Calculated properties

When C₃SiV₆ [No. 11] is calculated with DFT (r2SCAN), the elastic constant (C11) is 421 GPa, the elastic constant (C12) is 164 GPa, the elastic constant (C13) is 151 GPa, the elastic constant (C22) is 391 GPa, the elastic constant (C23) is 169 GPa and the elastic constant (C33) is 420 GPa. We ran DFT (r2SCAN) on Ca₇In₁₀ [No. 166] and found that its colour CIELAB (L*) is 82, its colour CIELAB (a*) is 0.00, its colour CIELAB (b*) is 2 and its colour CIELAB (C*) is 2. We ran r2SCAN+U on Ce₂LaO₈U [No. 47] and found that its mean Bader basin volume (La) is 17.2 Å³, its mean Bader basin volume (Ce) is 15.2 Å³, its mean Bader basin volume (U) is 14.8 Å³ and its mean Bader basin volume (O) is 12.8 Å³. When CoIn₂Pd₃Se₆ [No. 164] is calculated with DFT (r2SCAN), the interband ε2 (3 eV) is 13 and the interband ε2 (5 eV) is 7.0. We ran DFT (r2SCAN) on GaMn₃V₂ [No. 65] and found that its site moments (V) is -2.09 μB and its site moments (Ga) is -0.09 μB. We ran r2SCAN+rVV10 on Ag₃S₄Te [No. 121] and found that its electrons per atom (filled shells, Ag 4d) is 9.8, its band centre from the Fermi level (filled shells, Ag 4d) is -3.73 eV, its electrons per atom (filled shells, Te 5s) is 1.8, its band centre from the Fermi level (filled shells, Te 5s) is -12.61 eV, its electrons per atom (filled shells, Te 5p) is 3.1 and its electrons per atom (filled shells, S 3p) is 4.7. We ran r2SCAN+U shifted to the HSE06 gap on CaMoO₃ [No. 14] and found that its refractive index at long wavelengths is 2.49, its electronic permittivity is 6.19, its birefringence at long wavelengths is 0.359, its birefringence at 589 nm is 0.577, its onset of direct absorption at 1 per μm is 1.64 eV and its theoretical onset above band gap is 0.26 eV. When PdSc₄Zn₃ [No. 123] is calculated with DFT (r2SCAN), the absorption of a small sphere in water (400 to 700 nm) is 21 μm²/μm³ and the absorption of a small sphere in water (700 to 1350 nm) is 8.0 μm²/μm³.